Computed values

Pt4Zr3P4 (I-42m, No. 121)
functional: DFT-PBEsol
Debye temperature from elastic constants: 258.0 K

Li5CuO4 (C2/m)
functional: PBEsol+U
Debye temperature from elastic constants: 616.6 K

Al5PAs2Sb2 (Imm2, No. 44)
functional: PET-OMat-S (machine-learned potential)
Debye temperature from elastic constants: 352.2 K

MgNbRh2 (P4/mmm)
functional: DFT-PBEsol
Debye temperature from elastic constants: 325.0 K

Bi2SeO6 (Ccce)
functional: DFT-PBEsol
Debye temperature from elastic constants: 326.8 K

Mg6S2Te3Se (P1, No. 1)
functional: DFT-PBEsol
Debye temperature from elastic constants: 226.3 K

Ni4CuAgAl2 (Cmmm)
functional: EAM (force field)
remark: doubtful: it relaxed to a cell whose proportions differ from the given one's by over 8%
Debye temperature from elastic constants: 272.7 K

AlGaNiPd (P4mm, No. 99)
functional: DFT-PBEsol
Debye temperature from elastic constants: 357.5 K

CuMoHf2 (P4/mmm, No. 123)
functional: DFT-PBEsol
Debye temperature from elastic constants: 276.6 K

Ca3BAsO3 (P63/mmc, No. 194)
functional: DFT-PBEsol
Debye temperature from elastic constants: 491.5 K

AgLa2Ba (P4mm, No. 99)
functional: DFT-HSE06
Debye temperature from elastic constants: 143.1 K

NbTaGa2O8 (P2, No. 3)
functional: HSEsol+SOC
Debye temperature from elastic constants: 553.4 K

BSi2P (I-42d)
functional: DFT-PBEsol
Debye temperature from elastic constants: 795.8 K

Ca3ZnN2O (P4/mmm)
functional: DFT-PBEsol
Debye temperature from elastic constants: 523.7 K

B4NP2As (Pm, No. 6)
functional: DFT-PBEsol
Debye temperature from elastic constants: 908.6 K

HfAg2BaS4 (I222, No. 23)
functional: PET-OMat-S+D3(BJ) (machine-learned potential)
Debye temperature from elastic constants: 163.3 K